Simulation summary

orthorhombic Hf2IrPtSi2 in Pmc21, no. 26, neutral silicon interstitial, 24 atoms/cell by PBEsol => density of states N(E) averaged over approximately EF ± 0.4 eV 0.332 states/eV per atom
SrGa2Al2 in Imm2 by PBEsol => density of states N(E) averaged over approximately EF ± 0.4 eV 0.263 states/eV per atom
Ta3Pb in Pm-3n, Nb substituting for Ta, 1 in 24 by r2SCAN (remark: doubtful) => density of states N(E) averaged over approximately EF ± 0.4 eV 0.818 states/eV per atom
pyrite-type nickel disulphide by PBEsol => density of states N(E) averaged over approximately EF ± 0.4 eV 0.724 states/eV per atom
monoclinic Cd6S4TeSe in Cm, no. 8 by LAK => density of states N(E) averaged over approximately EF ± 0.4 eV 0.052 states/eV per atom
tetragonal TiMoC in I-4m2, no. 119 by PBEsol => density of states N(E) averaged over approximately EF ± 0.4 eV 0.609 states/eV per atom
tetragonal CuCoAl2 in P4/mmm, no. 123 by LDA => density of states N(E) averaged over approximately EF ± 0.4 eV 0.429 states/eV per atom
monoclinic Re3MoSb2S4 in Pm, no. 6 by PBE => density of states N(E) averaged over approximately EF ± 0.4 eV 0.434 states/eV per atom, alloy formation enthalpy from the P21/m parent compounds Mo2SbS2 and Re2SbS2 -18.43 meV per atom
rhombohedral Li2Pd4ZnSn in R-3m, no. 166 by PBEsol => density of states N(E) averaged over approximately EF ± 0.4 eV 0.367 states/eV per atom
WReS3Se in P3m1 by PBE => density of states N(E) averaged over approximately EF ± 0.4 eV 0.364 states/eV per atom
SnPb2Ge3 in I-4m2, neutral Pb vacancy, 30-atom cell by LDA (remark: doubtful) => density of states N(E) averaged over approximately EF ± 0.4 eV 0.338 states/eV per atom
monoclinic PtPdSi2 in P21/m, no. 11, neutral silicon-site vacancy (site 1 of 2), 32 atoms/cell by PBE => density of states N(E) averaged over approximately EF ± 0.4 eV 0.243 states/eV per atom
hexagonal SrCuSb in P63/mmc, no. 194, scandium atom occupying a strontium lattice site, with 25% scandium by PBEsol+SOC => density of states N(E) averaged over approximately EF ± 0.4 eV 0.342 states/eV per atom
cubic Zn2La in Fd-3m, no. 227, neutral zinc-site vacancy, 24 atoms/cell by PBE => density of states N(E) averaged over approximately EF ± 0.4 eV 0.709 states/eV per atom
trigonal Ti2SSe2Te in P-3m1, no. 164, phosphorus atom occupying a selenium lattice site (site 1 of 2), with 25% phosphorus by PBE+D3(BJ) (remark: doubtful) => density of states N(E) averaged over approximately EF ± 0.4 eV 0.646 states/eV per atom
SrCaIr3O8 in R3m by LAK (remark: doubtful: the average over energy may be far from the value at the Fermi level itself, and can even change the other way) => density of states N(E) averaged over approximately EF ± 0.4 eV 0.437 states/eV per atom
TiRuNb2O8 in C222 by PBEsol (remark: doubtful) => density of states N(E) averaged over approximately EF ± 0.4 eV 0.128 states/eV per atom
9R elemental lithium by rSCAN => density of states N(E) averaged over approximately EF ± 0.4 eV 0.432 states/eV per atom
tetragonal MnFeNi6 in P4/mmm, no. 123, lithium atom occupying a nickel lattice site (next to 4 Mn and 8 Ni), 16.7% Li doping, -2% biaxial strain in the (001) plane by PBE => density of states N(E) averaged over approximately EF ± 0.4 eV 0.769 states/eV per atom, spin polarization P close to the Fermi level -24.93 %, total spin moment ms of the cell 9.079 Bohr magnetons, maximum spin magnetic moment on a single atom 3.320 Bohr magnetons
Bi4SeS in P-3m1, neutral Bi vacancy (next to 3 Bi and 3 S), 36-atom cell by r2SCAN+D3(BJ) => density of states N(E) averaged over approximately EF ± 0.4 eV 0.378 states/eV per atom
monoclinic Sn2Si4C5Ge in Pm, no. 6, aluminum atom occupying a tin lattice site (4-fold site), 1 of 4 replaced by LDA => density of states N(E) averaged over approximately EF ± 0.4 eV 0.080 states/eV per atom
tetragonal NaAgSc2Se4 in P4/mmm, no. 123 by LDA => density of states N(E) averaged over approximately EF ± 0.4 eV 0.234 states/eV per atom
TiVC2 in P4/mmm, Sc substituting for Ti, 1 in 8 by r2SCAN => density of states N(E) averaged over approximately EF ± 0.4 eV 0.373 states/eV per atom
tetragonal Ru2Al3 in I4/mmm, no. 139 by r2SCAN+D3(BJ) => density of states N(E) averaged over approximately EF ± 0.4 eV 0.275 states/eV per atom
TiTaWN3 in P3m1, C substituting for N (next to 3 Ta and 3 W), 1 in 12 by SCAN => density of states N(E) averaged over approximately EF ± 0.4 eV 0.288 states/eV per atom
orthorhombic Ca2NiH4 in Cmmm, no. 65, cadmium atom occupying a calcium lattice site, 1 of 8 replaced by PBE => density of states N(E) averaged over approximately EF ± 0.4 eV 0.272 states/eV per atom
tetragonal PbGe3 in P-4m2, no. 115 by LDA => density of states N(E) averaged over approximately EF ± 0.4 eV 0.079 states/eV per atom
cubic YRh2 in Fd-3m, no. 227, lanthanum atom occupying an yttrium lattice site, with 12.5% lanthanum by PBE => density of states N(E) averaged over approximately EF ± 0.4 eV 0.745 states/eV per atom
NiAs-type titanium monoarsenide in P63/mmc, no. 194, chromium atom occupying a titanium lattice site, doped at 1 in 18, biaxially strained by -0.8% in the (0001) plane by PBEsol => density of states N(E) averaged over approximately EF ± 0.4 eV 0.765 states/eV per atom, spin polarization P close to the Fermi level -0.16 %, maximum spin magnetic moment on a single atom 2.181 Bohr magnetons
orthorhombic TaWGeSi3 in Amm2, no. 38, tin atom occupying a silicon lattice site (next to 5 Si, 2 Ta and 3 W), 1 of 18 replaced by PBEsol => density of states N(E) averaged over approximately EF ± 0.4 eV 0.272 states/eV per atom
orthorhombic Mo3NiB3 in Cmcm, no. 63 by PW91 => density of states N(E) averaged over approximately EF ± 0.4 eV 0.389 states/eV per atom
monoclinic Ca3ZnCu2O6 in P2/m, no. 10, nitrogen atom occupying an oxygen lattice site (site 3 of 4), with 4.17% nitrogen by r2SCAN => density of states N(E) averaged over approximately EF ± 0.4 eV 0.198 states/eV per atom